Relaxed structures from a DFT study of interstitial H near the interface of pseudomorphic In0.5Ga0.5P on GaAs(001)

They can include metastable forms and reference structures, such as a clean host or a free molecule. Learned potentials proposed many of the starting structures, and made any amorphous part.

A periodic cell (As48Ga76HIn20P48, net moment 1 μB), relaxed in r2SCAN:
193
Lattice="11.3359 0 0 0 11.3359 0 0 0 33.8213" pbc="T T T"
Ga 2.828 2.84 0.623
Ga 8.495 2.84 0.622
Ga 2.828 8.508 0.622
Ga 8.496 8.508 0.623
Ga 5.662 0.005 0.657
Ga 11.33 0.005 0.656
Ga 5.661 5.673 0.656
Ga 11.329 5.674 0.656
As 1.395 1.449 2.055
As 7.063 1.45 2.054
As 4.251 4.24 2.055
As 9.917 4.24 2.053
As 1.395 7.119 2.053
As 7.063 7.117 2.055
As 4.251 9.907 2.054
As 9.92 9.908 2.055
Ga 2.822 0.012 3.446
Ga 8.49 0.013 3.445
Ga 2.821 5.683 3.443
Ga 8.49 5.68 3.446
Ga 5.657 2.846 3.488
Ga 11.321 2.847 3.486
Ga 5.655 8.514 3.487
Ga 11.325 8.514 3.488
As 4.23 1.426 4.881
As 9.897 1.427 4.881
As 1.401 4.281 4.874
As 7.074 4.275 4.883
As 4.229 7.095 4.882
As 9.898 7.094 4.881
As 1.407 9.944 4.883
As 7.073 9.945 4.878
Ga 5.652 0.017 6.297
Ga 11.319 0.02 6.297
Ga 2.811 2.859 6.282
Ga 8.484 2.852 6.297
Ga 5.649 5.687 6.297
Ga 11.318 5.687 6.3
Ga 2.818 8.521 6.298
Ga 8.484 8.521 6.289
As 7.063 1.437 7.713
As 1.395 1.451 7.702
As 4.221 4.272 7.702
As 9.899 4.272 7.714
As 1.396 7.109 7.714
As 7.065 7.111 7.706
As 4.235 9.94 7.713
As 9.897 9.939 7.706
Ga 2.816 0.04 9.113
Ga 8.483 0.018 9.128
Ga 5.631 2.854 9.113
Ga 11.315 2.857 9.129
Ga 2.814 5.691 9.129
Ga 8.478 5.694 9.123
Ga 5.652 8.524 9.128
Ga 11.313 8.529 9.123
As 4.233 1.44 10.549
As 9.895 1.442 10.542
As 1.397 4.27 10.546
As 7.035 4.278 10.516
As 4.231 7.113 10.542
As 9.896 7.114 10.538
As 7.064 9.94 10.549
As 1.39 9.97 10.517
Ga 8.438 2.855 11.92
Ga 2.814 8.567 11.92
Ga 5.65 0.021 11.969
Ga 11.318 0.03 11.961
Ga 2.814 2.856 11.966
Ga 5.644 5.689 11.959
Ga 11.312 5.695 11.95
Ga 8.483 8.525 11.967
As 9.836 4.282 13.316
As 1.405 7.154 13.318
As 1.413 1.428 13.39
As 7.074 1.43 13.384
As 4.234 4.27 13.387
As 7.068 7.096 13.378
As 4.227 9.947 13.382
As 9.9 9.953 13.378
Ga 11.231 2.84 14.686
Ga 2.841 5.777 14.731
Ga 2.824 0.01 14.841
Ga 8.496 0.021 14.828
Ga 5.66 2.847 14.798
Ga 8.481 5.686 14.815
Ga 5.653 8.518 14.782
Ga 11.323 8.526 14.771
As 1.095 4.56 15.892
As 4.312 1.391 16.235
As 9.944 1.446 16.227
As 7.08 4.231 16.223
As 4.265 7.106 16.225
As 9.884 7.159 16.205
As 1.406 9.891 16.224
As 7.075 9.9 16.214
H 2.014 3.514 16.867
Ga 5.675 5.653 17.633
Ga 11.258 5.752 17.63
Ga 0.017 11.326 17.636
Ga 5.696 11.305 17.635
Ga 8.506 2.83 17.66
Ga 2.838 8.496 17.663
Ga 8.482 8.523 17.655
Ga 3.014 2.632 17.867
P 1.491 1.244 19.04
P 7.159 1.318 18.959
P 4.255 4.317 19.013
P 9.88 4.324 18.951
P 1.484 6.981 18.951
P 7.152 6.989 18.954
P 4.209 9.981 18.964
P 9.873 9.994 18.957
In 0.023 2.822 20.377
In 5.717 2.807 20.418
Ga 2.846 5.643 20.404
Ga 8.516 5.654 20.394
In 0.014 8.487 20.372
In 5.681 8.479 20.381
Ga 8.521 11.325 20.399
Ga 2.852 11.264 20.452
P 4.14 1.403 21.814
P 9.808 1.419 21.804
P 1.563 4.219 21.809
P 7.255 4.224 21.824
P 4.132 7.077 21.806
P 9.803 7.083 21.798
P 1.557 9.85 21.84
P 7.231 9.889 21.799
Ga 2.852 2.811 23.238
Ga 8.533 2.817 23.249
In 5.684 5.647 23.212
In 0.012 5.652 23.212
Ga 8.516 8.486 23.231
In 0.015 11.317 23.213
In 5.688 11.312 23.223
Ga 2.849 8.46 23.259
P 1.548 1.399 24.642
P 7.221 1.401 24.645
P 4.149 4.232 24.643
P 7.216 7.071 24.639
P 4.148 9.896 24.648
P 9.813 9.903 24.641
P 9.823 4.237 24.653
P 1.545 7.054 24.657
In 0.019 2.816 26.075
In 5.683 2.816 26.07
Ga 2.848 5.643 26.064
Ga 8.514 5.655 26.056
In 0.011 8.486 26.07
In 5.684 8.483 26.073
Ga 2.848 11.319 26.056
Ga 8.515 11.32 26.058
P 4.143 1.393 27.479
P 9.811 1.393 27.481
P 1.545 4.246 27.487
P 7.211 4.253 27.478
P 4.143 7.059 27.481
P 9.809 7.063 27.481
P 1.542 9.919 27.478
P 7.211 9.919 27.481
Ga 2.844 2.821 28.878
Ga 8.51 2.825 28.873
In 0.007 5.657 28.925
In 5.676 5.656 28.927
Ga 2.841 8.492 28.873
Ga 8.51 8.493 28.876
In 0.008 11.324 28.926
In 5.676 11.324 28.926
P 1.551 1.437 30.316
P 7.218 1.44 30.313
P 4.122 4.219 30.317
P 9.789 4.221 30.315
P 1.55 7.107 30.314
P 7.218 7.107 30.315
P 4.121 9.888 30.315
P 9.79 9.889 30.316
Ga 2.834 5.666 31.708
Ga 8.502 5.666 31.708
Ga 2.834 11.333 31.709
Ga 8.502 11.334 31.708
In 0.002 2.831 31.754
In 5.67 2.83 31.755
In 0.002 8.499 31.754
In 5.669 8.499 31.754
P 4.184 1.33 33.153
P 9.852 1.33 33.153
P 1.473 4.345 33.153
P 7.141 4.345 33.152
P 4.184 6.998 33.153
P 9.852 6.998 33.153
P 1.473 10.013 33.152
P 7.141 10.013 33.153

A periodic cell (As48Ga76HIn20P48, net moment 1 μB), relaxed in r2SCAN:
193
Lattice="11.3359 0 0 0 11.3359 0 0 0 33.8213" pbc="T T T"
Ga 2.833 2.833 0.621
Ga 8.501 2.834 0.621
Ga 2.833 8.502 0.621
Ga 8.501 8.502 0.621
Ga -0.001 0 0.655
Ga 5.667 0 0.655
Ga 5.668 5.668 0.654
Ga 11.335 5.668 0.654
As 1.405 1.438 2.055
As 7.073 1.438 2.053
As 4.263 4.227 2.051
As 9.93 4.229 2.054
As 1.405 7.106 2.052
As 7.074 7.106 2.055
As 4.261 9.897 2.054
As 9.93 9.897 2.053
Ga 8.502 -0.001 3.443
Ga 2.835 5.666 3.439
Ga 8.502 5.668 3.446
Ga 2.833 11.335 3.446
Ga 0 2.833 3.487
Ga 5.668 2.833 3.486
Ga 0 8.501 3.485
Ga 5.668 8.501 3.487
As 4.247 1.408 4.881
As 9.913 1.407 4.88
As 1.425 4.26 4.877
As 7.09 4.257 4.881
As 4.245 7.073 4.878
As 9.916 7.077 4.881
As 1.421 9.924 4.882
As 7.091 9.927 4.88
Ga 2.834 2.834 6.292
Ga 8.502 2.832 6.293
Ga 0.006 5.668 6.294
Ga 5.667 5.667 6.295
Ga 2.833 8.495 6.291
Ga 8.504 8.503 6.294
Ga 5.669 11.335 6.297
Ga 11.334 11.333 6.298
As 1.416 1.419 7.705
As 7.086 1.415 7.712
As 4.252 4.248 7.712
As 9.927 4.248 7.703
As 1.417 7.085 7.717
As 7.084 7.086 7.705
As 4.252 9.909 7.703
As 9.92 9.916 7.716
Ga 8.502 -0.001 9.132
Ga 5.67 2.832 9.124
Ga 11.334 2.83 9.124
Ga 2.836 5.665 9.13
Ga 8.513 5.672 9.11
Ga 0 8.501 9.134
Ga 5.671 8.502 9.123
Ga 2.829 11.324 9.109
As 4.255 1.393 10.523
As 9.921 1.42 10.546
As 1.412 4.246 10.542
As 7.109 4.245 10.523
As 4.255 7.09 10.542
As 9.911 7.087 10.543
As 1.415 9.926 10.542
As 7.082 9.915 10.546
Ga 2.803 2.775 11.918
Ga 5.725 5.698 11.914
Ga 11.328 -0.001 11.966
Ga 8.508 2.834 11.969
Ga 11.319 5.657 11.953
Ga 2.844 8.519 11.955
Ga 8.501 8.509 11.97
Ga 5.668 11.329 11.965
As 4.399 4.104 13.228
As 1.385 7.115 13.325
As 1.414 1.403 13.391
As 7.104 1.394 13.382
As 9.905 4.264 13.39
As 7.094 7.083 13.392
As 4.24 9.935 13.389
As 9.894 9.946 13.388
H 3.531 4.975 14.111
Ga 8.5 0.001 14.838
Ga 5.716 2.784 14.817
Ga 11.318 2.829 14.78
Ga 8.502 5.678 14.842
Ga 5.672 8.52 14.78
Ga 11.323 8.514 14.769
Ga 2.823 11.334 14.842
Ga 2.223 6.275 15.439
As 4.261 1.433 16.233
As 9.924 1.441 16.233
As 7.079 4.229 16.232
As 9.937 7.109 16.229
As 1.403 9.889 16.23
As 7.071 9.902 16.233
As 1.365 4.168 16.278
As 4.32 7.151 16.28
Ga 0.003 0.001 17.628
Ga 5.669 0.003 17.642
Ga 2.843 2.817 17.688
Ga 8.5 2.834 17.676
Ga 11.312 5.65 17.658
Ga 5.68 5.656 17.652
Ga 2.853 8.529 17.696
Ga 8.498 8.496 17.661
P 1.468 1.328 18.973
P 7.14 1.334 18.963
P 4.191 4.336 18.967
P 9.832 4.335 18.991
P 1.472 7.001 18.956
P 7.142 7.002 18.972
P 4.198 10.037 18.993
P 9.862 10.002 18.954
Ga 2.829 0.015 20.422
In 5.666 2.835 20.382
In 11.328 2.836 20.382
Ga 2.824 5.676 20.401
Ga 8.486 5.671 20.422
In 0 8.5 20.375
In 5.665 8.508 20.382
Ga 8.503 11.333 20.396
P 4.117 1.443 21.817
P 9.784 1.429 21.805
P 1.543 4.239 21.804
P 7.202 4.238 21.817
P 4.117 7.102 21.804
P 9.787 7.104 21.808
P 1.542 9.905 21.808
P 7.216 9.907 21.805
In 5.667 0.002 23.212
In 11.332 0.001 23.213
Ga 2.829 2.843 23.241
Ga 8.497 2.833 23.236
In 5.658 5.673 23.219
In 11.333 5.671 23.212
Ga 2.829 8.503 23.235
Ga 8.501 8.506 23.237
P 1.53 1.42 24.642
P 7.199 1.418 24.644
P 4.127 4.256 24.649
P 9.799 4.252 24.64
P 1.531 7.087 24.643
P 7.199 7.088 24.642
P 4.131 9.92 24.64
P 9.798 9.921 24.645
Ga 2.831 0.002 26.053
Ga 8.499 0.002 26.056
In 5.664 2.836 26.068
In 11.332 2.836 26.068
Ga 2.829 5.672 26.059
Ga 8.499 5.669 26.053
In 5.665 8.505 26.068
In 11.333 8.504 26.068
P 4.131 1.406 27.478
P 9.799 1.407 27.479
P 1.53 4.264 27.48
P 7.2 4.265 27.477
P 4.131 7.076 27.479
P 9.799 7.074 27.477
P 1.532 9.932 27.478
P 7.199 9.932 27.479
In 5.665 0.002 28.923
In 11.334 0.001 28.923
Ga 2.831 2.835 28.872
Ga 8.499 2.835 28.872
In 5.666 5.669 28.923
In 11.332 5.67 28.924
Ga 2.832 8.504 28.873
Ga 8.499 8.502 28.872
P 1.547 1.444 30.313
P 7.214 1.444 30.313
P 4.118 4.225 30.313
P 9.785 4.225 30.313
P 1.546 7.112 30.313
P 7.215 7.112 30.313
P 4.118 9.894 30.314
P 9.786 9.893 30.313
Ga 2.832 0.001 31.706
Ga 8.5 0 31.706
Ga 2.832 5.668 31.706
Ga 8.5 5.668 31.706
In 5.666 2.835 31.752
In 11.334 2.834 31.752
In 5.666 8.502 31.752
In 11.334 8.503 31.752
P 4.188 1.326 33.151
P 9.856 1.327 33.151
P 1.477 4.341 33.151
P 7.145 4.341 33.151
P 4.189 6.995 33.151
P 9.856 6.995 33.151
P 1.477 10.01 33.151
P 7.145 10.009 33.151

A periodic cell (As48Ga76HIn20P48, charge -1), relaxed in r2SCAN:
193
Lattice="11.3359 0 0 0 11.3359 0 0 0 33.8213" pbc="T T T"
Ga 2.83 2.834 0.624
Ga 8.498 2.834 0.624
Ga 2.83 8.502 0.624
Ga 8.498 8.502 0.624
Ga 5.664 0 0.657
Ga 11.332 0 0.658
Ga 5.664 5.668 0.657
Ga 11.331 5.668 0.657
As 1.403 1.439 2.058
As 7.07 1.438 2.057
As 4.259 4.229 2.057
As 9.927 4.229 2.057
As 1.402 7.107 2.057
As 7.07 7.107 2.058
As 4.259 9.898 2.057
As 9.926 9.897 2.057
Ga 2.832 0.001 3.454
Ga 8.499 0.001 3.453
Ga 5.665 2.834 3.494
Ga 11.334 2.835 3.495
Ga 2.831 5.669 3.452
Ga 8.5 5.669 3.453
Ga 5.665 8.503 3.495
Ga 11.333 8.502 3.494
As 4.245 1.41 4.888
As 9.912 1.41 4.887
As 1.42 4.26 4.888
As 7.088 4.258 4.886
As 4.243 7.078 4.886
As 9.912 7.078 4.888
As 1.42 9.927 4.887
As 7.088 9.928 4.888
Ga -0.001 0.002 6.309
Ga 5.668 0.002 6.311
Ga 2.833 2.836 6.307
Ga 8.501 2.835 6.307
Ga 0 5.67 6.311
Ga 5.666 5.669 6.306
Ga 2.832 8.503 6.307
Ga 8.501 8.503 6.308
As 1.416 1.419 7.719
As 7.086 1.419 7.723
As 4.253 4.253 7.719
As 9.92 4.25 7.719
As 1.416 7.09 7.723
As 7.082 7.085 7.717
As 4.251 9.918 7.719
As 9.92 9.919 7.72
Ga 2.834 0.002 9.142
Ga 8.506 0.001 9.147
Ga 0.001 2.836 9.142
Ga 5.67 2.839 9.143
Ga 2.838 5.672 9.144
Ga 8.501 5.669 9.14
Ga 0 8.507 9.146
Ga 5.668 8.501 9.139
As 4.253 1.422 10.547
As 1.418 4.252 10.549
As 9.914 7.09 10.549
As 7.087 9.912 10.549
As 9.924 1.422 10.557
As 7.091 4.25 10.555
As 4.252 7.094 10.555
As 1.419 9.921 10.557
Ga 0.007 0.007 11.983
Ga 5.674 0.001 11.961
Ga 2.844 2.844 11.974
Ga 8.501 2.828 11.987
Ga 0.003 5.678 11.964
Ga 5.671 5.671 11.969
Ga 2.826 8.499 11.989
Ga 8.502 8.503 11.986
As 1.433 1.419 13.393
As 7.086 1.396 13.382
As 4.258 4.263 13.374
As 9.925 4.264 13.377
As 1.419 7.064 13.386
As 7.091 7.078 13.397
As 4.249 9.94 13.377
As 9.92 9.93 13.392
Ga 2.847 0.008 14.841
Ga 8.504 0.002 14.833
Ga 0.005 2.847 14.793
Ga 5.682 2.849 14.802
Ga 8.537 5.683 14.833
Ga 0.01 8.498 14.784
Ga 5.685 8.54 14.786
Ga 2.867 5.663 14.86
As 4.268 1.442 16.233
As 9.943 1.437 16.223
As 1.401 4.233 16.232
As 7.168 4.194 16.194
H 4.308 4.354 16.196
As 9.936 7.132 16.235
As 4.216 7.218 16.192
As 1.397 9.912 16.222
As 7.098 9.897 16.24
Ga 5.234 5.266 17.215
Ga 11.331 5.672 17.62
Ga 5.669 11.332 17.621
Ga 11.321 11.325 17.63
Ga 2.815 2.822 17.684
Ga 8.543 2.834 17.674
Ga 2.824 8.549 17.678
Ga 8.464 8.454 17.719
P 7.071 6.901 18.839
P 7.147 1.338 18.95
P 1.452 1.305 18.962
P 4.128 4.284 19.042
P 9.874 4.35 18.972
P 1.474 7.009 18.953
P 4.213 10.008 18.977
P 9.851 9.998 18.95
Ga 8.464 5.732 20.336
In 5.727 8.438 20.3
In 0.001 2.833 20.369
In 5.686 2.833 20.386
Ga 2.816 5.684 20.42
In 11.328 8.505 20.365
Ga 2.836 11.334 20.395
Ga 8.497 11.331 20.387
P 4.12 1.431 21.806
P 9.781 1.434 21.797
P 1.531 4.238 21.816
P 7.232 4.257 21.788
P 4.13 7.119 21.791
P 9.783 7.101 21.796
P 1.545 9.903 21.799
P 7.202 9.894 21.783
In 11.33 0.001 23.194
Ga 2.832 2.837 23.227
Ga 8.495 2.844 23.217
In 5.664 5.668 23.186
In 11.318 5.672 23.205
Ga 2.837 8.503 23.22
Ga 8.499 8.508 23.211
In 5.665 11.322 23.193
P 1.529 1.417 24.635
P 7.196 1.416 24.627
P 4.133 4.256 24.635
P 9.792 4.251 24.643
P 1.532 7.085 24.633
P 7.198 7.086 24.63
P 4.129 9.919 24.641
P 9.796 9.922 24.634
Ga 2.828 0.001 26.044
Ga 8.496 0.003 26.04
Ga 2.83 5.67 26.043
Ga 8.492 5.671 26.044
In 5.664 2.832 26.052
In 11.331 2.834 26.056
In 5.665 8.499 26.055
In 11.332 8.502 26.052
P 4.129 1.407 27.473
P 9.796 1.406 27.474
P 1.53 4.263 27.473
P 7.194 4.262 27.474
P 4.129 7.074 27.475
P 9.796 7.075 27.472
P 1.528 9.93 27.474
P 7.197 9.931 27.471
In 5.663 0 28.914
In 11.329 0 28.915
Ga 2.829 2.834 28.865
Ga 8.496 2.835 28.865
In 5.661 5.667 28.917
In 11.33 5.668 28.914
Ga 2.828 8.502 28.865
Ga 8.497 8.503 28.864
P 1.543 1.442 30.31
P 7.211 1.442 30.311
P 4.113 4.224 30.312
P 9.782 4.226 30.31
P 1.543 7.11 30.311
P 7.211 7.111 30.31
P 4.114 9.893 30.31
P 9.782 9.893 30.312
Ga 2.829 0 31.704
Ga 8.496 0 31.704
In 5.663 2.834 31.75
In 11.331 2.834 31.749
Ga 2.828 5.668 31.704
Ga 8.497 5.668 31.703
In 5.663 8.502 31.748
In 11.331 8.502 31.749
P 4.185 1.326 33.152
P 9.853 1.327 33.152
P 1.473 4.341 33.152
P 7.142 4.341 33.152
P 4.185 6.995 33.152
P 9.853 6.995 33.152
P 1.474 10.009 33.152
P 7.141 10.009 33.152

A periodic cell (As48Ga76HIn20P48, charge -1), relaxed in r2SCAN:
193
Lattice="11.3359 0 0 0 11.3359 0 0 0 33.8213" pbc="T T T"
Ga 2.833 2.834 0.625
Ga 8.501 2.834 0.626
Ga 2.833 8.502 0.626
Ga 8.501 8.502 0.625
Ga 0 0 0.659
Ga 5.668 0 0.659
Ga -0.001 5.668 0.659
Ga 5.668 5.669 0.658
As 1.405 1.439 2.057
As 7.073 1.439 2.058
As 4.261 4.229 2.054
As 9.93 4.229 2.057
As 1.405 7.106 2.057
As 7.073 7.106 2.057
As 4.262 9.897 2.057
As 9.93 9.897 2.056
Ga 2.834 0 3.454
Ga -0.001 2.833 3.496
Ga 5.666 2.835 3.494
Ga 2.834 5.667 3.453
Ga 8.501 5.667 3.454
Ga -0.001 8.502 3.495
Ga 5.668 8.502 3.496
Ga 8.502 11.335 3.455
As 4.246 1.411 4.886
As 9.914 1.407 4.888
As 1.422 4.258 4.886
As 7.087 4.259 4.886
As 4.246 7.076 4.886
As 9.913 7.077 4.886
As 1.421 9.927 4.886
As 7.091 9.926 4.888
Ga 0.002 -0.001 6.314
Ga 5.671 0.005 6.309
Ga 2.832 2.833 6.309
Ga 8.497 2.83 6.306
Ga 0 5.668 6.309
Ga 5.669 5.669 6.313
Ga 2.833 8.501 6.305
Ga 8.502 8.5 6.31
As 1.415 1.419 7.724
As 7.085 1.417 7.725
As 4.252 4.248 7.719
As 9.915 4.249 7.71
As 1.415 7.087 7.719
As 7.083 7.087 7.724
As 4.251 9.921 7.71
As 9.92 9.916 7.721
Ga 5.666 2.836 9.149
Ga 11.318 2.832 9.139
Ga 2.835 5.667 9.14
Ga 8.502 5.66 9.144
Ga -0.001 8.502 9.146
Ga 5.669 8.519 9.139
Ga 2.841 11.335 9.143
Ga 8.505 11.332 9.152
As 1.401 4.249 10.536
As 4.251 7.101 10.537
As 4.269 1.398 10.555
As 9.911 1.422 10.562
As 7.104 4.232 10.555
As 9.919 7.082 10.553
As 1.42 9.917 10.552
As 7.08 9.925 10.562
Ga 2.821 2.815 11.932
Ga 5.685 5.68 11.93
Ga 11.333 0 11.97
Ga 5.739 0.056 12.028
Ga 8.445 2.763 12.032
Ga 0.003 5.671 11.977
Ga 2.83 8.498 11.982
Ga 8.501 8.504 11.974
As 4.195 4.307 13.268
As 1.422 1.411 13.386
As 9.91 4.244 13.364
As 1.409 7.089 13.399
As 7.087 7.076 13.386
As 4.26 9.931 13.364
As 9.898 9.943 13.385
As 6.96 1.537 13.521
Ga 8.445 0.056 14.758
Ga 11.326 2.839 14.786
Ga 2.853 5.649 14.825
Ga 8.532 5.672 14.809
Ga 5.662 8.512 14.786
Ga 11.32 8.517 14.773
Ga 2.828 11.306 14.808
Ga 5.24 3.262 15.19
H 4.279 4.235 16.122
As 9.931 1.415 16.205
As 1.399 4.223 16.217
As 4.269 7.114 16.218
As 9.937 7.114 16.219
As 1.397 9.889 16.219
As 7.097 9.896 16.204
As 4.227 1.345 16.26
As 7.168 4.262 16.259
Ga 0.001 -0.001 17.618
Ga 2.839 2.818 17.647
Ga 0.001 5.661 17.611
Ga 5.682 5.659 17.611
Ga 2.841 8.502 17.644
Ga 5.687 11.297 17.624
Ga 8.542 2.816 17.657
Ga 8.501 8.5 17.651
P 7.143 1.33 18.946
P 1.478 6.995 18.945
P 9.863 10.002 18.948
P 1.453 1.33 18.967
P 4.198 4.335 18.954
P 9.873 4.338 18.963
P 7.14 7.018 18.965
P 4.195 9.995 18.963
Ga 2.825 0 20.381
Ga 8.501 0 20.38
In 5.667 2.835 20.357
In 11.334 2.832 20.376
Ga 2.841 5.661 20.382
Ga 8.501 5.677 20.381
In 0.003 8.498 20.353
In 5.669 8.504 20.377
P 4.119 1.43 21.792
P 9.78 1.431 21.801
P 1.549 4.238 21.8
P 7.217 4.236 21.792
P 4.118 7.098 21.801
P 9.792 7.102 21.796
P 1.546 9.9 21.795
P 7.216 9.912 21.802
In 5.665 0.005 23.199
Ga 2.836 2.834 23.22
Ga 8.497 2.836 23.223
In 0 5.669 23.198
In 5.668 5.665 23.195
Ga 2.832 8.501 23.223
Ga 8.504 8.504 23.22
In 11.334 11.335 23.194
P 1.533 1.416 24.631
P 7.198 1.42 24.638
P 4.134 4.251 24.635
P 9.8 4.253 24.634
P 1.533 7.085 24.637
P 7.202 7.085 24.631
P 4.132 9.92 24.634
P 9.802 9.921 24.635
Ga 2.832 0.001 26.043
Ga 8.5 0.002 26.044
Ga 2.834 5.668 26.044
Ga 8.501 5.669 26.043
In -0.001 2.834 26.055
In 5.666 2.836 26.061
In 5.667 8.502 26.055
In 11.335 8.503 26.058
P 4.131 1.406 27.473
P 9.801 1.407 27.472
P 1.533 4.262 27.472
P 7.201 4.265 27.474
P 4.134 7.074 27.472
P 9.8 7.074 27.473
P 1.533 9.932 27.473
P 7.201 9.931 27.472
In 5.667 0 28.916
In 11.335 0.001 28.917
Ga 2.832 2.834 28.867
Ga 8.501 2.835 28.866
In 5.667 5.67 28.918
In 11.335 5.668 28.916
Ga 2.833 8.502 28.866
Ga 8.501 8.503 28.867
P 1.547 1.444 30.311
P 7.215 1.444 30.309
P 4.119 4.225 30.31
P 9.787 4.225 30.31
P 1.547 7.111 30.309
P 7.215 7.112 30.311
P 4.119 9.893 30.31
P 9.787 9.893 30.31
Ga 2.833 0 31.705
Ga 8.501 0.001 31.705
Ga 2.833 5.668 31.705
Ga 8.501 5.668 31.705
In 5.667 2.834 31.751
In 11.335 2.835 31.752
In -0.001 8.502 31.751
In 5.667 8.503 31.752
P 4.189 1.327 33.151
P 9.857 1.327 33.151
P 1.478 4.342 33.151
P 7.146 4.341 33.151
P 4.189 6.995 33.151
P 9.857 6.995 33.151
P 1.478 10.009 33.151
P 7.146 10.01 33.151

A periodic cell (As48Ga76HIn20P48, charge +1), relaxed in HSE06:
193
Lattice="11.3359 0 0 0 11.3359 0 0 0 33.8213" pbc="T T T"
Ga 2.835 2.83 0.605
Ga 8.503 2.832 0.607
Ga 0.001 5.666 0.64
Ga 5.67 5.666 0.638
Ga 2.835 8.5 0.607
Ga 8.503 8.499 0.606
Ga 0.001 11.334 0.639
Ga 5.669 11.334 0.64
As 1.409 1.434 2.042
As 7.077 1.434 2.042
As 4.266 4.225 2.039
As 9.932 4.226 2.043
As 1.409 7.102 2.042
As 7.078 7.102 2.042
As 4.264 9.894 2.043
As 9.932 9.894 2.041
Ga 2.84 5.661 3.426
Ga 8.506 5.664 3.432
Ga 2.836 11.331 3.432
Ga 8.506 11.331 3.43
Ga 0.003 2.829 3.472
Ga 5.671 2.83 3.472
Ga 0.003 8.498 3.472
Ga 5.672 8.498 3.472
As 4.251 1.404 4.873
As 9.919 1.402 4.872
As 1.431 4.253 4.87
As 7.094 4.253 4.873
As 4.251 7.068 4.87
As 9.919 7.073 4.874
As 1.425 9.921 4.874
As 7.096 9.921 4.872
Ga 2.838 2.826 6.282
Ga 8.507 2.827 6.279
Ga 0.012 5.663 6.279
Ga 5.675 5.663 6.285
Ga 2.837 8.489 6.276
Ga 8.508 8.498 6.284
Ga 0.003 11.329 6.287
Ga 5.674 11.33 6.282
As 1.422 1.41 7.708
As 7.093 1.409 7.705
As 4.255 4.245 7.706
As 9.936 4.24 7.694
As 1.421 7.081 7.71
As 7.092 7.08 7.708
As 4.26 9.9 7.694
As 9.926 9.91 7.713
Ga 0.001 2.825 9.116
Ga 5.674 2.827 9.106
Ga 2.84 5.661 9.116
Ga 8.532 5.665 9.1
Ga 0.006 8.495 9.125
Ga 5.676 8.499 9.116
Ga 2.836 11.306 9.1
Ga 8.508 11.329 9.122
As 4.266 1.38 10.513
As 9.928 1.411 10.546
As 1.413 4.25 10.543
As 7.122 4.234 10.512
As 4.25 7.088 10.543
As 7.091 9.908 10.546
As 9.927 7.08 10.552
As 1.421 9.909 10.552
Ga 2.787 2.747 11.888
Ga 5.755 5.713 11.884
Ga 8.513 2.823 11.962
Ga 11.318 5.644 11.968
Ga 2.857 8.519 11.972
Ga 8.507 8.499 11.967
Ga 0.002 11.33 11.963
Ga 5.678 11.324 11.959
As 4.466 4.038 13.159
As 1.414 1.403 13.402
As 7.122 1.376 13.385
As 9.896 4.26 13.397
As 1.376 7.122 13.376
As 7.094 7.083 13.402
As 4.244 9.944 13.397
As 9.907 9.933 13.388
H 3.595 4.918 14.054
Ga 2.827 0.002 14.847
Ga 5.742 2.759 14.836
Ga 11.308 2.832 14.779
Ga 8.498 5.674 14.847
Ga 5.669 8.529 14.779
Ga 11.3 8.538 14.811
Ga 8.513 11.324 14.848
Ga 2.514 5.985 15.176
As 4.249 1.443 16.244
As 9.923 1.446 16.244
As 7.069 4.242 16.244
As 9.916 7.116 16.246
As 1.396 9.911 16.247
As 7.065 9.903 16.244
As 1.34 4.203 16.295
As 4.287 7.173 16.297
Ga 5.661 0.009 17.655
Ga 11.327 0.013 17.657
Ga 2.845 2.839 17.709
Ga 8.493 2.84 17.688
Ga 5.661 5.656 17.675
Ga 11.285 5.686 17.696
Ga 8.488 8.51 17.689
Ga 2.815 8.553 17.731
P 1.464 1.346 18.979
P 7.131 1.343 18.975
P 4.187 4.34 18.992
P 9.838 4.333 18.998
P 1.458 7.017 18.985
P 7.128 7.01 18.979
P 4.195 10.027 18.999
P 9.855 10.009 18.974
Ga 2.823 0.019 20.432
Ga 8.494 0.007 20.416
In 5.665 2.836 20.405
In 11.329 2.84 20.405
Ga 2.82 5.681 20.428
Ga 8.482 5.677 20.431
In 5.661 8.508 20.405
In 11.32 8.517 20.405
P 4.119 1.442 21.822
P 9.784 1.435 21.814
P 1.533 4.246 21.817
P 7.198 4.244 21.822
P 4.117 7.106 21.817
P 9.783 7.106 21.816
P 1.533 9.916 21.816
P 7.204 9.914 21.814
In 5.662 0.005 23.228
In 11.326 0.008 23.229
Ga 8.495 2.839 23.249
In 5.656 5.675 23.231
In 11.326 5.676 23.228
Ga 2.825 8.51 23.249
Ga 8.494 8.51 23.249
Ga 2.826 2.844 23.252
P 1.523 1.424 24.646
P 7.192 1.422 24.646
P 4.131 4.257 24.65
P 9.8 4.255 24.645
P 1.523 7.091 24.645
P 7.191 7.091 24.646
P 4.132 9.923 24.645
P 9.8 9.923 24.646
Ga 2.828 0.005 26.059
Ga 8.496 0.004 26.061
In 5.663 2.838 26.074
In 11.33 2.839 26.074
Ga 2.827 5.674 26.062
Ga 8.496 5.672 26.059
In 5.662 8.507 26.074
In 11.33 8.507 26.074
P 4.134 1.408 27.476
P 9.802 1.408 27.476
P 1.525 4.266 27.477
P 7.194 4.266 27.476
P 4.134 7.077 27.476
P 9.802 7.076 27.475
P 1.526 9.934 27.476
P 7.193 9.933 27.476
In 5.664 0.003 28.919
In 11.332 0.003 28.919
Ga 2.83 2.836 28.87
Ga 8.498 2.836 28.87
In 5.664 5.67 28.919
In 11.332 5.671 28.919
Ga 2.83 8.505 28.87
Ga 8.498 8.504 28.87
P 1.541 1.442 30.305
P 7.209 1.442 30.305
P 4.123 4.226 30.305
P 9.791 4.226 30.305
P 1.541 7.11 30.305
P 7.209 7.11 30.305
P 4.123 9.895 30.305
P 9.791 9.894 30.305
Ga 2.833 0 31.695
Ga 8.501 0 31.696
In 5.667 2.834 31.74
In 11.335 2.834 31.74
Ga 2.833 5.668 31.696
Ga 8.501 5.668 31.695
In 5.667 8.502 31.74
In 11.335 8.502 31.74
P 4.192 1.328 33.137
P 9.86 1.329 33.138
P 1.477 4.335 33.138
P 7.145 4.335 33.137
P 4.192 6.997 33.138
P 9.86 6.996 33.137
P 1.477 10.004 33.138
P 7.145 10.004 33.138
